Crystal	Space group	Method	Result
CrAgTeO<sub>6</sub>	Cc	r2SCAN and HSE06	C11 273 GPa; C12 118 GPa; C13 56.0 GPa; C22 242 GPa; C23 49.0 GPa; C33 111 GPa
barium calcium fluoroborate	Cm	r2SCAN	C44 25.1 GPa; C55 32.5 GPa; C66 6.4 GPa; C15 -1.6 GPa; C25 -1.4 GPa; C35 0.4 GPa